First-principles data

At the r²SCAN level, interstitial H in amorphous In-Sb oxide (In:Sb = 5:1) (charge -1, with H bonded to In at 1.84 Å, In at 1.90 Å, and 2.45 Å from the nearest O) (remark: a learned potential made the glass; this method's wavenumbers just missed their lab check) shows a highest-frequency H vibrational mode (harmonic) of 1639 1/cm and a Bader charge of H of -0.42 e.
According to r²SCAN, interstitial H in amorphous In-Mg oxide (In:Mg = 5:1) (charge -1, with H bonded to In at 1.77 Å, In at 2.28 Å, and 2.39 Å from the nearest O) (remark: a learned potential made the glass; this method's wavenumbers just missed their lab check) has a highest-frequency H vibrational mode (harmonic) of 1632 1/cm and a Bader charge of H of -0.42 e.